Within mBEEF, orthorhombic gallium vanadate (space group Pnc2) is found to have a ΔHf of -2.26 eV per atom.

Within HSE06 hybrid DFT, orthorhombic Ag₂GeS₂Te (space group Imm2) (under +1.5% shear between [001] and [100]) is found to have a calculated direct band gap of 1.053 eV, an E(ε) − E(0) of 0.351 meV per atom and a shear stress component of 0.291 GPa.

orthorhombic Mg₂Cd₂TeSe₃ (space group Fmm2) was studied in DFT (PBEsol), where its energy relative to the C2 ordering equals 0.343 meV per atom.

orthorhombic scandium digermanide (space group Cmcm) (-2.4% biaxial strain in (001), no Poisson relaxation) was studied in TM, where its average DOS within approximately ±0.2 eV of the Fermi level equals 0.363 states/eV per atom.